First-principles data

Q: What does an estimate of Eu²⁺'s light (r2SCAN+U ΔSCF and a learned potential's force constants) give for SrAl2S4 (space group I-4)?
A: The estimated Eu²⁺ Stokes shift is 0.15 eV and the estimated FWHM of the Eu²⁺ emission band at room temperature is 152 meV.

Q: What does an estimate of Eu²⁺'s light (r2SCAN+U ΔSCF and a learned potential's force constants) give for RbKSiF6 (space group F-43m)?
A: The estimated Eu²⁺ Stokes shift is 0.15 eV and the estimated FWHM of the Eu²⁺ emission band at room temperature is 148 meV.

Task: estimate the an estimate of Eu²⁺'s light (r2SCAN+U ΔSCF and a learned potential's force constants) result for SrHI (space group P4/nmm).
Answer: estimated Eu²⁺ Stokes shift 0.37 eV and estimated FWHM of the Eu²⁺ emission band at room temperature 287 meV